Computed values

- tetragonal BaCa₂LaRu (P4/mmm), 99Ru Mössbauer parameters: r2SCAN meta-GGA isomer shift against Ru metal (Ru) -0.23 mm/s, quadrupole coupling (Ru) 0.87 mm/s, field gradient Vzz (Ru) 11.2 ×10²¹ V/m², field gradient's asymmetry (Ru) 0.00
- tetragonal Ru₂Be₃ (P4/mbm), 99Ru Mössbauer parameters: r2SCAN meta-GGA isomer shift against Ru metal (Ru) -0.28 mm/s, quadrupole coupling (Ru) -0.45 mm/s, field gradient Vzz (Ru) -5.77 ×10²¹ V/m², field gradient's asymmetry (Ru) 0.67